r2SCAN on HSE06 geometries gives the F_O–V_O complex in A-La₂O₃ (charge -1, spin 1, on the O site with 6 La at a mean 2.73 Å and the O site with 4 La at a mean 2.39 Å, about Cs symmetry, nucleus: La with 6 O at 2.31 to 2.75 Å and 1 F at 2.93 Å, 3.71 Å from the atom with the most spin) (remark: hardly checked against measurements for such a metal; the orbital term is left out, and may be large; the isotropic part lacks core polarization) a ¹³⁹La isotropic hyperfine coupling constant of 100 MHz and an anisotropic ¹³⁹La hyperfine coupling constant b (A∥ = a + 2b) of 10.0 MHz.